First-principles data

Crystal	Space group	Case	Theory	Cell volume per atom [A^3/atom]
C4H6Cl10Ge4	P-1, #2	-0.5% uniaxial deformation along [010]	r2SCAN+D3(BJ)	19.3
CuBaTeF	P4/nmm, #129	-	PET-OMat-S (machine-learned potential)	23.6
Co2Rh3Ru	P3m1, #156	-	PET-OMat-S (machine-learned potential)	13.1
Mo3NbHf2	R-3m, #166	-	PBEsol+D3(BJ)	17.4